Computed values

| formula | space group | case | functional | remark | result | observed |
|---|---|---|---|---|---|---|
| orthorhombic MgCdZn4O6 | No. 65 | - | MACE-MPA-0 (machine-learned potential) | - | bulk modulus 156 GPa | - |
| L12 VRh3 | - | substitutional Cu impurity at the vanadium site, 1/8 substitution | DFT (r2SCAN) | - | substitution energy 1.8 eV | - |
| orthorhombic Ag2TlAsS4 | No. 23 | (100)-oriented surface, 10.0 Å slab | DFT-PBEsol | doubtful: the cells may differ in a second way, such as a distortion that only some of them made, so their differences needn't come from the stated change | electron affinity 4.4 eV | - |
| monoclinic AlB3N2P2 | No. 8 | two-dimensional crystal, 2-layer | HSE12 | - | computed band gap 2.8 eV | - |
| orthorhombic Pt2Cu5Zn | No. 55 | neutral antisite Zn on the Cu sublattice (site 3 of 3), supercell of 32 atoms | DFT-PBEsol | - | density of states within about 0.4 eV of the Fermi level 0.240 states/eV per atom | - |
| rocksalt lithium iodide | - | (110)-oriented surface, 10.5 Å slab | hybrid DFT (HSE06) | - | electron affinity 1.9 eV | LiI (Fm-3m): electron affinity = 1.4 eV |
| Ca4Cd3HgGe4 | I-42m | - | PET-OMat-S (machine-learned potential) | - | volume 24 Å³/atom | - |
| BaZnSn2 | C2/c | Cu substituting for Zn, 1 in 8 | AM05 | doubtful: it includes the strain energy of another functional's geometry | substitution energy 0.0 eV | - |
| trigonal Ba2CaS3 | No. 164 | substitutional Cs impurity at the Ba site, 1/8 substitution | PET-OMat-S (machine-learned potential) | - | substitution energy 3.2 eV | - |
| orthorhombic Ga3NAsSb | No. 44 | (010)-oriented surface, 3.9 Å slab | DFT (r2SCAN) | doubtful | work function 4.1 eV | - |
| Y2PdGe | P21/m | (001) surface, 14.5 Å film | r2SCAN+SOC | - | work function 2.4 eV | - |
| monoclinic Rh2CuAl8 | No. 12 | (010)-oriented surface, 6.8 Å slab | HISS | doubtful: it includes the strain energy of another functional's geometry | surface energy 1.3 J/m2 | - |
| CoCr2Te4 | - | (001)-oriented film, approximately 12 Å thick, indexed in the ordered unit cell, with Se on the outermost Te sites | DFT-PBEsol | - | mean distance to the nearest neighbour 2.486 Å; height between the outermost atoms 10.39 Å; distance from a replaced site to the nearest atom of the rest of the film 2.286 Å | - |
| tetragonal Ca2Pt4Zn3Sn | No. 115 | substitutional Al impurity at the Zn site (5-fold site), 1/12 substitution | DFT-PBEsol | - | density of states within about 0.4 eV of the Fermi level 0.356 states/eV per atom | - |
| WAs2 | C2/m | V substituting for W, 1 in 12 | PET-OMAD-S (machine-learned potential) | - | substitution energy -1.2 eV | - |
| rhombohedral LaNiCuGa | No. 160 | - | r2SCAN+rVV10 | - | volume 19 Å³/atom | - |
| Zr3O | R-3c | (10-10) surface, 8.1 Å film | DFT (r2SCAN) | - | mean distance to the nearest neighbour 2.206 Å; distance between the film's outermost nuclei 6.335 Å; shortest distance between two atoms 2.108 Å | - |
| tetragonal IrPt | No. 141 | (001)-oriented surface, 15.5 Å slab | DFT (r2SCAN) | - | computed band gap 0.0 eV | - |
| cubic Gd3Au3Bi4 | No. 220 | substitutional Si impurity at the Bi site, 1/16 substitution | DFT (r2SCAN) | - | net spin moment of the cell 85 μB; largest spin moment on one atom 7.089 μB | - |
| orthorhombic Nb2AgAuIn2 | No. 38 | - | PET-OMat-S (machine-learned potential) | - | volume 19 Å³/atom | - |
| rhombohedral BaCa2Zn2Ga2 | No. 166 | (11-20)-oriented surface, 6.8 Å slab | hybrid DFT (HSE06) | - | density of states within about 0.2 eV of the Fermi level 0.663 states/eV per atom | - |
| tetragonal K2HgGeSe4 | No. 121 | (100)-oriented surface, 4.0 Å slab | HISS | - | computed smallest direct gap 3.362 eV | - |
| monoclinic ZrNbSn2S8 | No. 6 | substitutional Ga impurity at the Sn site (site 2 of 2), 1/8 substitution | HSE06+D3(BJ) | - | density of states within about 0.4 eV of the Fermi level 0.151 states/eV per atom | - |
| monoclinic Ca2AlGeAs | No. 11 | (010)-oriented surface, 12.7 Å slab | DFT-PBEsol | - | surface energy 0.9 J/m2 | - |